Calculated properties

bare MgO(100) modified by 2:1 F-for-O replacement (0.7/nm²), recoil ejection of F from the surface, momentum imparted along the outward normal to the topmost atom, F, held to the surface by 2 F-Mg bonds, 1.41 nm² surface cell at 0 K by RPBE on r2SCAN geometries (remark: not checked against measurements) => frozen-atom removal energy (to take neutral F far away with every atom frozen) 6.53 eV
2H-MoSe2:F (P63/mmc, 6.25% Se-site substitution, [F] = 2.0×10²¹ cm⁻³), no SOC, bulk layered, periodic neutral dopants at the undoped r2SCAN+rVV10 lattice constants, m site by r2SCAN on r2SCAN+rVV10 geometries (remark: not checked against measurements; another form is close in energy, and other methods may prefer it) => calculated mean energy of the majority-spin impurity band in the gap (above the valence band edge) 0.24 eV, calculated bottom of the majority-spin impurity band in the gap (above the valence band edge) 0.10 eV, calculated top of the majority-spin impurity band in the gap (above the valence band edge) 0.42 eV, filling of the majority-spin impurity band in the gap 100 %, share on F of the majority-spin impurity band in the gap 6 %, share on F's neighbors of the majority-spin impurity band in the gap 75 %
trigonal yttrium oxyfluoride, Se_F defect by r2SCAN with HSE06 band edges (remark: such peaks were too low in GaN; this method missed its lab check on levels) => emission peak if radiative (electron capture at charge 0) 2.97 eV
bromine-doped P6₃mc ZnO with 1.39% substitution on the oxygen sublattice (5.9×10²⁰ dopant atoms/cm³), neutral dopants on a regular lattice, r2SCAN cell of the dopant-free crystal, SOC off by LAK on r2SCAN geometries (remark: the same calculation in HSE06 missed its lab check) => calculated change in the band gap (undoped host with as many electrons in jellium) -0.004 eV, rise of the absorption edge (undoped host with as many electrons in jellium) 0.920 eV, optical effective mass (undoped host with as many electrons in jellium) 0.398 m_e, unscreened plasma energy (undoped host with as many electrons in jellium) 1.43 eV
Al vacancy with 2 added H atoms near the amorphous Al2O3/amorphous InGaZnO4 interface, 1.8 angstroms inside the Al2O3 (amorphous) from interface 1 by r2SCAN meta-GGA (remark: one site in one model; shallow levels aren't counted) => stable charge across the gap of amorphous InGaZnO4 -1 e
FeF3(01-12) surface at its five-coordinated site, reaction FeCl* + F* + HCl(g) → FeCl2* + HF(g) at a top Fe atom (originally bonded to 5 F), surface unit cell of 1.33 nm² by rev-vdW-DF2//r2SCAN+rVV10 (remark: not checked against measurements; a state may be metastable) => reaction energy of the ligand's uptake 0.19 eV
H2* dissociation to 2 H* on Ir(211) + 2.2 hfac/nm², 1.82 nm² cell, hfac: hexafluoroacetylacetonate by harmonic transition-state theory on RPBE//rev-vdW-DF2 (remark: any barrier to entering the layer is left out; the saddle is mainly another motion than the bond's breaking) => log10 of the reaction probability per collision from the gas (300 °C, if the layer doesn't block it) -3.3
ferroelectric Pca2_1 Hf0.5Zr0.5O2(001) film sandwiched between Mo(110) electrodes under short-circuit conditions, 8-cation-layer film, cation-ordered, strained bcc Mo electrodes matching the film, abrupt single domain, cubic fluorite taken as zero polarization, P pointing from bottom interface to top, one O added between cation planes 4 and 5 from the bottom, 1 per 79 Å², charge-neutral cell, counting starts at the interface P points away from by r2SCAN+rVV10 (remark: not checked against measurements) => out-of-plane polar cation-anion offset in cation plane 2 0.27 Å, out-of-plane polar cation-anion offset in cation plane 3 0.28 Å, out-of-plane polar cation-anion offset in cation plane 4 0.31 Å, out-of-plane polar cation-anion offset in cation plane 5 0.33 Å, out-of-plane polar cation-anion offset in cation plane 6 0.28 Å, out-of-plane polar cation-anion offset in cation plane 7 0.28 Å
anatase titania, Co_Ti defect, charge +1, spin 1, about Cs symmetry, nucleus: Ti with 6 O at 1.93 to 1.97 Å, 3.72 Å from the atom with the most spin by HSE06 hybrid DFT (remark: not checked against measurements; a lower, rearranged state exists) => quadrupole coupling eQVzz/h of ⁴⁷Ti 10.7 MHz, field-gradient asymmetry η 0.05
one Y atom on an unsupported 1H-MoS2 monolayer in which a single Mo is replaced with Nb by HSE06+rVV10 on r2SCAN+rVV10 geometries (remark: not checked against measurements; assumes that the spin changes freely) => barrier to pass through the sheet from where it lands 5.08 eV
the product complex of the gas-phase abstraction Zn(CH3)2 + NH2 → Zn(CH2)(CH3) + NH3, doublet by ωB97X-D3(BJ) => C-H distance (bond that the reaction breaks) 3.20 Å, C-H Mayer bond order (bond that the reaction breaks) 0.00, N-H distance (bond that the reaction forms) 1.01 Å, N-H Mayer bond order (bond that the reaction forms) 0.98
fluorinated (111) facet of bixbyite In2O3 carrying 3.4 F per square nanometre, reaction In(NH2)3* → In vacancy + In(NH2)3(g) at a top In atom (originally bonded to 3 O and 3 F), surface unit cell of 1.78 nm² by rev-vdW-DF2//r2SCAN+rVV10 (remark: not checked against measurements) => desorption energy of the etch product 4.98 eV
gas-phase oxidative addition NbHCp2 + SiH2Cl2 → NbH(SiH2Cl)Cp2Cl by collision-limit rate theory on PBE0-D3(BJ)//ωB97X-D3(BJ) (remark: the same calculation in ωB97M-V missed its lab check on rates; no saddle was found, and the real rate may be far lower; needs a change of spin, so may be far slower; may be far slower at low pressure; an atom bridges the metal and another atom in the product) => log10 of an upper bound on the rate constant in cm³ molecule⁻¹ s⁻¹ (100 °C, singlet path, high-pressure limit) -9.6, log10 of an upper bound on the rate constant in cm³ molecule⁻¹ s⁻¹ (200 °C, singlet path, high-pressure limit) -9.5, log10 of an upper bound on the rate constant in cm³ molecule⁻¹ s⁻¹ (300 °C, singlet path, high-pressure limit) -9.5, log10 of an upper bound on the rate constant in cm³ molecule⁻¹ s⁻¹ (400 °C, singlet path, high-pressure limit) -9.4
α-cristobalite SiO2(101) with 4.9 ≡Si–OH per nm² and 3.7 added HF per nm², recoil ejection of HF from the surface, single trajectory, 1.359 eV kick to the whole HF along the outward normal, not covalently bound, F 0.45 Å below the topmost atom, 1.63 nm² surface cell at 0 K by r2SCAN molecular dynamics (remark: may be off, as the trajectory didn't conserve energy well) => gain in potential energy (at 14.8 fs) 0.02 eV, gain in potential energy (at 28.3 fs) 0.08 eV, gain in potential energy (at 43.3 fs) 0.20 eV, gain in potential energy (at 59.8 fs) 0.34 eV, gain in potential energy (at 79.3 fs) 0.46 eV, gain in potential energy (at 101.8 fs) 0.58 eV
(0001)-oriented wurtzite Al0.67Sc0.33N between shorted (110)-oriented molybdenum electrodes, 8 cation planes thick, ordered alloy with zigzag chains of the rarer cation, bcc Mo strained to fit the film, abrupt single-domain model, polarized from bottom to top, with one N vacancy in the layer of cation plane 3 from the bottom, one per 83 Å², neutral cell, planes counted from the interface that the polarization points away from by r2SCAN+rVV10 (remark: not checked against measurements) => density of states at the Fermi level in cation plane 1 0.048 per eV per cation, density of states at the Fermi level in cation plane 2 0.0080 per eV per cation, density of states at the Fermi level in cation plane 3 0.0013 per eV per cation, density of states at the Fermi level in cation plane 4 0.00021 per eV per cation, density of states at the Fermi level in cation plane 5 0.00029 per eV per cation, density of states at the Fermi level in cation plane 6 0.0013 per eV per cation
third transition state in the aqueous cleavage of the Si-H bond of SiF3-H by NH2O⁻, 3 further explicit waters, etchant at 1 mol/L, associative path; at this point: H transfer by B3LYP-D4/C-PCM => Si-H distance (bond to the leaving group) 1.500 Å, magnitude of the imaginary frequency 804 cm-1
an N vacancy near the interface of pseudomorphic Al0.25Ga0.75N on GaN(0001), 1.6 Å into the Al0.25Ga0.75N from interface 2, the N face, (000-1), of GaN against Al0.25Ga0.75N by HISS (remark: one site in one model; the same calculation in HSE06 missed its lab check) => transition level above valence band of GaN (+3/+1) 0.86 eV, transition level above valence band of GaN (+1/0) 3.61 eV, transition level above valence band of GaN (0/-1) 3.78 eV
ScAl (Pm-3m), Pt migration by the vacancy mechanism, on Sc's site, paired with a vacancy of Sc, rich limits set by the pure elements or spontaneous vacancies, ignoring other compounds by PBEsol on r2SCAN geometries (remark: the same calculation in r2SCAN missed its lab check; the whole cell distorts, so it may depend on the cell's size; may not be converged with the cell's size; an upper bound; diffusion in real samples may be far faster) => activation energy of diffusion with equilibrium vacancies (Sc-rich) 2.28 eV, activation energy of diffusion with equilibrium vacancies (Al-rich) 1.35 eV
conversion of MoCl5(g) and 11/3 SiH3CH3(g) into MoSi2(s), 5/3 SiCl3CH3(g), 9/2 H2(g) and 2 CH4(g) by ωB97M-V with measured sublimation enthalpies and rev-vdW-DF2's formation energy of the solid (remark: this method missed its lab check) => reaction enthalpy at 298 K -7.66 eV
MgAl2O4 spinel (Fd-3m), Sn on Mg's site by r2SCAN meta-GGA => unpaired electrons (charge +2) 0.0, unpaired electrons (charge +1) 1, unpaired electrons (charge 0) 0.0, local moment on the Sn atom (charge +1, in its PAW sphere) 0.27 μB
Zn2SiO4 with an amorphous structure, reaction Si-O + HCl → Si-Cl + H-O of one molecule with one Si-O bond, for cleavage of one typical Si–O bond of length 1.63 Å, Si center bound to 4 O, departing O bound to 1 Si and 2 Zn, angles at O of 122° and 129° to the bond by r2SCAN on r2SCAN+rVV10 geometries (remark: the same calculation in r2SCAN+rVV10 missed its lab check on reaction energies; a learned potential made the glass; other bonds change too; the search is unsure in glasses with a metal; the molecule falls apart with no barrier) => reaction energy (from the free gas and the empty glass, negative if favourable) 1.89 eV
CrO2Cl + CH3Cl abstraction channel of the gas-phase CrO2Cl2 + CH3 reaction by ωB97M-V//ωB97X-D3(BJ) => Eckart tunneling factor at the highest transition state (100 °C) 1.1, Eckart tunneling factor at the highest transition state (200 °C) 1, Eckart tunneling factor at the highest transition state (300 °C) 1, Eckart tunneling factor at the highest transition state (400 °C) 1
Ga-Zn-O in the amorphous phase (Ga:Zn at. ratio 2:1), O atom (bonded to 2 Ga and 1 Zn; 2.56 Å from the defect) at interstitial H (charge +1; as a hydroxyl; nearest metals Ga at 2.5 Å, Ga at 2.6 Å, Ga at 2.7 Å, Zn at 2.9 Å and Ga at 2.9 Å) by LAK on r2SCAN geometries (remark: such values missed their lab check; a learned potential made the glass; includes a lasting rearrangement of the glass) => quadrupole coupling C_Q of ¹⁷O 4.71 MHz
reaction Al(CH3)2Cl* → Al(CH3)2* + Cl* on Al-terminated θ-CuAl2(001) precovered with 1.1 iPr-amd per nm², 1.83 nm² cell, iPr-amd: N,N'-diisopropylacetamidinate by rev-vdW-DF2 => Al-Cl distance in the transition state (breaking bond) 3.10 Å, magnitude of the transition state's imaginary frequency (rigid slab) 67 cm-1, net Bader charge on the adsorbate in the transition state -0.76 e, zero-point correction to the forward barrier -0.02 eV
interfacial diffusion of Re along the Ti-terminated Ir(111)–TiN(111) coincidence boundary, coincidence-site match of 16:13 surface cells, θ = 13.9°, TiN strain 0.8%, 0.8% by r2SCAN meta-GGA (remark: this method missed its lab check; an idealized interface; metastable, as the host can rebuild around the defect; not relaxed in its magnetic state) => energy of the pair of substitutional Re and a vacancy on Ir sites above the most stable state of Re there 1.24 eV
GaF3(01-12) surface at its five-coordinated site, ligand transfer F* + AlCl3 → Cl* + AlFCl2, which hands Cl to a top Ga atom (originally bonded to 5 F), surface unit cell of 2.01 nm² by r2SCAN+rVV10 => zero-point correction to the adsorption energy before reaction 0.07 eV
RuAl (Pm-3m), Bi on Al's site by PBEsol on r2SCAN geometries (remark: not checked against measurements) => solution energy (against bulk Bi and bulk Al) 2.71 eV
a-In–Ga–Zn–O with cation ratio In:Ga:Zn = 10:1:1, melt-quench model no. 6, without defects by HSE06 ΔSCF on r2SCAN geometries (remark: such values missed their lab check; a learned potential made the glass) => change in the mean binding-energy difference O 1s less In 3d (relative to crystalline In2O3) -0.07 eV, change in the mean binding-energy difference O 1s less Ga 2p (relative to crystalline β-Ga2O3) -0.54 eV, change in the mean binding-energy difference O 1s less Zn 2p (relative to crystalline ZnO) -0.44 eV
gaseous GeMe3(CH2tBu), name: trimethyl(neopentyl)germane by G0W0@ωB97X-D3(BJ)//ωB97X-D3(BJ) => binding energy of occupied level 7 (counted from the highest, with levels of like energy grouped) 14.0 eV, binding energy of occupied level 8 (counted from the highest, with levels of like energy grouped) 14.3 eV, binding energy of occupied level 9 (counted from the highest, with levels of like energy grouped) 14.9 eV, binding energy of occupied level 10 (counted from the highest, with levels of like energy grouped) 15.4 eV, binding energy of occupied level 11 (counted from the highest, with levels of like energy grouped) 16.0 eV, binding energy of occupied level 12 (counted from the highest, with levels of like energy grouped) 17.8 eV
clean GaAs(110) surface after uptake of 4.4 F atoms/nm², surface unit cell of 1.35 nm² by r2SCAN+rVV10 (remark: a rebuilt layer, which a real surface needn't reach; from a provisional projection) => mean F-Ga ICOHP (added F bonded to 2 Ga) -4.32 eV, mean F-Ga bond order ICOBI (added F bonded to 2 Ga) 0.41
(0001) face of beta-Si3N4 bearing 6.0 fluorine atoms and 6.0 NH per square nanometer, ligand transfer F* + SiCl2(CH3)2 → Cl* + SiFCl(CH3)2, which hands Cl to a top Si atom (originally bonded to 3 N and 1 F), surface unit cell of 1.50 nm² by ωB97M-V//r2SCAN+rVV10 with a CCSD(T) cluster correction (remark: r2SCAN+rVV10 missed its lab check on barriers) => activation barrier (from the adsorbed state) 2.33 eV, transition-state energy (relative to the separated reactants) 1.88 eV, reverse barrier (from the adsorbed products) 2.27 eV, overall barrier (largest rise from any state to a later one, desorption included) 2.33 eV
polar orthorhombic (Pca21) HfO2 with Al on 3.12% of the cation sites and P on 3.12% of the cation sites, stress-free, one SQS (Hf30AlPO64), homogeneous switching, polar layers become spacers and spacers become polar by DFT-LDA (remark: not checked against measurements; a more distorted form of the stress-free polar phase is lower; another path to the same state is lower) => switching barrier 78.8 meV per formula unit